Crystal, Space group, Case, Functional, Remark, Result
fluorinated monoclinic HfO2(001) surface with 7.6 bridging F atoms per nm², -, "F atom (bonded to Hf of the surface) of reacted hexafluorobutadiene (split into C4F5 (on Hf and O) and F (on Hf)), coverage 0.95 per nm²", r²SCAN on r²SCAN+rVV10 geometries, "one of several forms of this termination; the surface is metastable, as it has a lower form; other products may be lower", "initial-state Bader charge of F (no core hole) -0.68 e; net Bader charge of the core-ionized fluorine atom, core-hole charge included 0.04 e; gain in QTAIM electron population of the adsorbate due to the core hole (exaggerates the charge transfer) 0.22"
gaseous OSiMe3, -, name: trimethylsiloxyl radical, G0W0@ωB97X-D3(BJ)//ωB97X-D3(BJ), not checked against measurements, "ionization energy of occupied level 1, counted from the highest, degenerate levels grouped 10.6 eV; ionization energy of occupied level 2, counted from the highest, degenerate levels grouped 10.9 eV; ionization energy of occupied level 3, counted from the highest, degenerate levels grouped 11.2 eV; ionization energy of occupied level 4, counted from the highest, degenerate levels grouped 11.5 eV; ionization energy of occupied level 5, counted from the highest, degenerate levels grouped 12.3 eV; ionization energy of occupied level 6, counted from the highest, degenerate levels grouped 12.6 eV"
[Sc(H3SiO4)2(H2O)4]⁺ cation in water, -, "octahedral, singlet, ligand bound by 2 O, protonated at O ×6; ligand, in any protonation state: silicate", B3LYP-D4/C-PCM with no outer waters, -, r(O–H) for the most positive H 0.971 Å; vibrational ZPE 504.8 kJ/mol; Sc coordination number 6
"bare, unpassivated (10-10) GaN", -, "O atom (bonded to H and O, and to Ga of the surface) of intact adsorbed H2O2, coverage 1.01 per nm²", r²SCAN+rVV10, "at best metastable, as a reacted form is lower", bond length d(O-H) 0.97 Å; oxygen–oxygen bond length 1.47 Å; r(O_ads–Ga_surf) 2.05 Å; height above the topmost non-hydrogen atom of the adsorbate-free surface 1.8 Å
cubic BAs, F-43m, "Fe on B's site, net spin 5 μB at charge 0 and 4 μB at charge -1", DD-r²SCAN, "the spin is unsure; such barriers missed their lab check, and real ones can be far lower", classical barrier for hole capture at charge state -1 (configuration-coordinate diagram) 1.94 eV; Marcus activation energy for hole capture by the defect in charge state -1 2.06 eV
β-phase Si3N4 (0001) surface functionalized with NH2 at 6.0 groups/nm² and NH at 6.0 groups/nm², -, "etch step (*N)2(*NH)SiCl + HF(g) + H2O(g) → (*N)2SiClF···*NH2 + H2O(g) (HF adding across the Si-N back bond (to *NH), with H2O as the proton's relay), 1.50 nm² cell", HSE06-D3(BJ)//r²SCAN+rVV10, not checked against measurements, simultaneous adsorption energy of both reactant molecules (below zero when bound) -1.33 eV; reaction energy ΔE at the most favourable site found (isolated reactants to isolated products) 0.30 eV; ΔE (separated reactants → adsorbed products) 0.19 eV
amorphous In-Ga-O with In:Ga = 1:1, -, "O atom (bonded to 1 In and 2 Ga; 3.26 Å from the defect) at an O vacancy (charge +2; the missing O was bonded to 1 In and 2 Ga; nearest metals In at 2.4 Å, Ga at 2.9 Å, In at 3.3 Å, Ga at 3.4 Å and Ga at 3.5 Å)", LAK on r²SCAN geometries, such values missed their lab check; a learned potential made the glass; includes a lasting rearrangement of the glass, ¹⁷O NMR quadrupolar coupling parameter C_Q 4.34 MHz
cubic diamond (Fd-3m) with 0.781% substitution of C by B (dopant density 1.4×10²¹ cm⁻³), -, "periodic array of neutral dopants, at the undoped r2SCAN lattice, no spin-orbit coupling", TASK on r²SCAN geometries, not checked against measurements, E_VBM − EF of the pure host at equal hole concentration with a homogeneous compensating background charge 0.383 eV
β-Ga2O3, C2/m, "F on O's site next to Li on Ga's site, charge +2, spin 3/2, on the Ga site with 4 O at a mean 1.84 Å and the O site with 4 Ga at a mean 2.01 Å, about Cs symmetry, nucleus: O with 3 Ga at 1.86 to 1.97 Å, 4.91 Å from the atom with the most spin, mean of 2 alike", HSE, the ground state is unsure, ¹⁷O principal hyperfine coupling constant (smallest in magnitude) -4.63 MHz; principal component of A(¹⁷O) with the second-largest magnitude -4.71 MHz; largest-magnitude principal value of the ¹⁷O hyperfine tensor -28.7 MHz; core spin-polarisation contribution to A_iso(¹⁷O) 6.74 MHz
a shorted capacitor of polar (Pca21) Hf0.5Zr0.5O2 (001) on Ti-ended TiN(111) and under Al(111), -, "8 cation planes thick, ordered alloy, rock-salt TiN and fcc Al strained to fit the film, abrupt single-domain model, polarization counted from cubic fluorite, polarized away from the top interface", RPBE on r²SCAN+rVV10 geometries, the same calculation in HSE06 missed its lab check; the top electrode is strained by up to 6.9%; an electrode reconstructed; the film became distorted at an interface, n-type Schottky barrier with polarisation pointing away from the interface 1.16 eV; EC − EF at the interface that the polarisation points towards 0.31 eV; Φp (P pointing away from the interface) 2.94 eV; hole barrier height for polarization directed toward the interface 3.79 eV
third transition state in the aqueous cleavage of the Si-O bond of SiF3-OGa(OH)2(H2O) (a cluster model of a silicate of Ga) by water (helped by H3PO4), -, "3 further explicit waters, etchant at 1 mol/L, associative path; at this point: Si-O breaks and H transfer", B3LYP-D4/C-PCM, the vibrations don't confirm a saddle, length of the Si–O bond to the leaving group 2.345 Å; magnitude of the imaginary frequency ν‡ 24 1/cm
diamond cubic silicon, -, "tellurium on a lattice site neighboring aluminum on a lattice site, charge 0, spin 1/2, about C3v symmetry, nucleus: Al with 3 Si at 2.40 Å and 1 Te at 2.69 Å, part of the defect, 4.27 Å from the atom with the most spin", DD-PBE0 on HSE06 geometries, the cell is far too small for this state, ²⁷Al quadrupolar coupling constant 19.4 MHz; Voronoi spin population of the atom 0.016 electrons